DFT results

Formula  Symmetry  Method  me* [m0]
Na3Sc2IrO6  C2/m  DFT-r2SCAN  3.00
CdHF3  P21/c  DFT-r2SCAN  0.47
In2HfF6  P-3m1  r²SCAN+rVV10  0.63
Rb3NaNp2Se6  C2/m  r²SCAN+rVV10  37.00
KEuP3O9  P-6c2  DFT-r2SCAN  0.53
Cs2RbInAs2  Ibam  r²SCAN+rVV10  0.19
CdF4  C2/m  r²SCAN+rVV10  2.80
SrHfF6  Fm-3m  DFT-r2SCAN  0.67
CsCmS2  R-3m  r²SCAN+rVV10  0.53
K2GaF5  C2/m  DFT-r2SCAN  0.60
CsKAs2P  Fmmm  r²SCAN+rVV10  0.61
PmSc(BO3)2  R-3  DFT-r2SCAN  1.70
AlV3O6  C2  r²SCAN+U  13.00
Tl2MoBr4Cl2  C2/m  r²SCAN+U+rVV10  1.40
Ca2RhTaO6  P21/c  DFT-r2SCAN  0.69
TlY(AsO4)2  I-4m2  DFT-r2SCAN  0.37
CrTaNbO6  P42nm  r²SCAN+U  1.90
Na3BiCr2S6  C2/m  DFT-r2SCAN  1.50
tetragonal RbH2PO4  -  DFT-r2SCAN  0.50
UOSeBr  R3m  r²SCAN+rVV10  3.30
YCrSe3  Pnma  DFT-r2SCAN  1.10
K3PmDy2Se6  C2/m  r²SCAN+rVV10  0.52
LiSbTe3O12  P2  DFT-r2SCAN  0.46
YbBeF4  P21/c  DFT-r2SCAN  0.55
Rb2In2SnO6  C2/m  DFT-r2SCAN  0.34
BaNiUS4  P-1  DFT-r2SCAN  2.30
RaCe2CoS5  I4/mcm  DFT-r2SCAN  3.30
RbKFe2Se4  C2  r²SCAN+rVV10  4.50
tetragonal NaNbO3  P4/mbm  DFT-r2SCAN  0.47
Bi3BO6  Pnma  DFT-r2SCAN  1.10
NbVO5  P21/c  DFT-r2SCAN  0.83
Ca2TiMoO6  P21/c  r²SCAN+U  1.00